Simulation summary

According to r²SCAN+rVV10//rev-vdW-DF2, CH3 adsorbed on Si-terminated ZrSi2(021) (axes c < a < b) (remark: the same calculation in rev-vdW-DF2 missed its lab check) has a ΔE_ads (negative for stable adsorption) of -2.79 eV and a formation energy (reference species: CH₄(g), H₂(g)) of -0.45 eV.
At the RPBE + dilute-defect thermodynamics level, dinickel silicide (Pnma, #62) (0.2 at.% excess Ni) (remark: the same calculation in r2SCAN missed its lab check on diffusion in compounds; a lower path may exist) shows an apparent activation energy for a-axis diffusion by the Si vacancy mechanism at 300 °C, vacancy formation plus migration of 2.26 eV, an Ea = E_f + Em for diffusion along [100] mediated by Ni antisite-vacancy pairs at 300 °C, effective value of 2.37 eV and a total effective activation energy along a for diffusion by vacancy pairs (divacancies) at 300 °C, formation plus migration of 2.21 eV.
At the r²SCAN-D4//ωB97X-D3(BJ) level, the gas-phase dissociative ionization e⁻ + InO(OH) → InO + OH⁺ + 2 e⁻ (remark: not checked against measurements) shows a reaction threshold energy from thermochemistry at 0 K of 16.02 eV.
At the r²SCAN molecular dynamics level, the recoil ejection of SiH from the surface of H-terminated Si(111) (one H per surface Si atom) (kick 25° from the outward normal at a random open azimuth to the group SiH as a whole, which has 3 Si-Si bonds to the surface and whose Si lies 1.50 Å below the highest atom, 1.15 nm² cell at 0 K, one trajectory after a recoil of 10.03 eV) shows a magnetic moment enclosed by the atom-centred spheres of the SiH at a simulation time of 7.88 fs of 0.00 μB, a magnetic moment enclosed by the atom-centred spheres of the SiH at a simulation time of 15.02 fs of 0.00 μB, a magnetic moment enclosed by the atom-centred spheres of the SiH at a simulation time of 24.85 fs of 0.07 μB, a magnetic moment enclosed by the atom-centred spheres of the SiH at a simulation time of 37.5 fs of 0.03 μB, a magnetic moment enclosed by the atom-centred spheres of the SiH at a simulation time of 52.21 fs of 0.06 μB and a magnetic moment enclosed by the atom-centred spheres of the SiH at a simulation time of 71.81 fs of 0.23 μB.
At the rev-vdW-DF2 level, the CH₃C(O)NCH adsorbate on Ni(111) shows a C–O bond distance in the adsorbate of 1.25 angstrom.
According to r²SCAN+rVV10, MoO₂Cl₂ adsorbate on a hydroxylated monoclinic ZrO₂(-111) surface with a bridging OH coverage of 4.5 per nm² (coverage 0.75 per nm², intact) (remark: a bond of the surface opens) has a sum of the net atomic Bader charges over the adsorbate of -0.31 e and a vacuum level shift ΔE_vac due to adsorption of 0.67 eV.
At the DFT-r2SCAN level, an extra Li atom in amorphous TiN (relaxed from the largest voids, mean over sites) (remark: this method missed its lab check; a learned potential made the glass; other atoms move most in some hops; the glass settled further at some sites; some hops end in hardly any well; single hops understate the barrier to diffusion) shows a migration barrier of the lowest-energy single hop, relative to its starting site of 1.07 eV and an E_sol at the saddle point of the easiest hop, referenced to bulk Li of 0.56 eV.
At the ωB97M-V//ωB97X-D3(BJ) level, the gas-phase ion-pair formation e⁻ + MoO2Cl(NMe2) → MoO2(NMe2)⁺ + Cl⁻ + e⁻ (remark: not checked against measurements) shows a reaction threshold energy from thermochemistry at 0 K of 8.76 eV.
According to DFT-r2SCAN, monoclinic (P21/c) ZrO2 with Yb on 18.8% of the cation sites and compensating vacancies on 4.69% of the O sites (stress-free, one quasi-random Zr26Yb6O61 cell) (remark: not checked against measurements; the monoclinic phase is strongly distorted) has a mean high-frequency relative permittivity of 4.61.
According to ωB97M-V//ωB97X-D3(BJ), the gas-phase dissociation AsHMe⁻ → AsH⁻ + CH3 (remark: not checked against measurements) has an E_diss at 0 K of 2.35 eV.
According to r²SCAN+rVV10, a 3-atom Mo cluster on Cu(100) (lowest form found, unreacted with the surface) (remark: this method missed its lab check) has an energy released per atom when isolated adatoms aggregate into the cluster (positive if exothermic) of 1.24 eV, an adatom detachment energy (one atom, final state an isolated adatom) of 1.56 eV, an energy per metal atom referenced to the bulk phase of the metal of 2.08 eV and a cluster binding energy per atom with respect to atoms in vacuum (> 0 if bound) of 3.91 eV.
According to HISS, a pair made of an O vacancy and Sn substituting for In in IGZO (P2/m, #10) (with its cations ordered, on the In site with 6 O neighbours at a mean 2.19 Å and the O site with 1 Ga + 3 In neighbours at a mean 2.15 Å, net spin 0 μB at charge +3 and 1 μB at charge +2, in a metastable form at charge +2) (remark: one charge is never the lowest (negative U); the pair isn't bound at some charges; such values missed their lab check) has a vertical photoionization energy for electron emission from charge state +2 of 2.24 eV and a classical (Franck-Condon) emission energy for radiative hole capture at charge +2 of 1.81 eV.
At the HSE06 + transition-state theory with a kT/h prefactor level, vacant N site near the boundary between Al₂O₃ and Al₀.₂₅Ga₀.₇₅N(0001) (4.0 Å into the Al0.25Ga0.75N from interface 1, the Ga face, (0001), of Al0.25Ga0.75N against Al2O3, total charge +2, reaction: H in the N vacancy → the vacancy + H on a nearby anion) (remark: one path at one site in one model; the products have a lower arrangement; not checked against measurements) shows a log10 k_−1 (k_−1 in s⁻¹, reverse step, ZPE-corrected) at 125 °C of 4.6 and a log10 k_−1 (k_−1 in s⁻¹, reverse step, ZPE-corrected) at 400 °C of 8.2.
At the rev-vdW-DF2 level, the reaction ScCp2Cl* + H* → ScCp2* + HCl* on Al/Sc-terminated Al3Sc(111) (remark: this method missed its lab check; probably too high; no saddle, and the path may rise further) shows an Ea along the proposed path (from separately adsorbed reactants) of 2.01 eV.
According to ωB97M-V//ωB97X-D3(BJ), the gas-phase dissociation Ru(EtCp)Et⁻ → Ru(EtCp) + C2H5⁻ (remark: not checked against measurements) has an E_diss at 0 K of 3.79 eV.
At the DFT-HSE06 level, zinc blende aluminum arsenide shows a nearest-neighbor As–Al distance (4 Al atoms) of 2.46 angstrom and a k_stretch(As–Al) for the 4 nearest Al atoms of 5.9 eV/Å².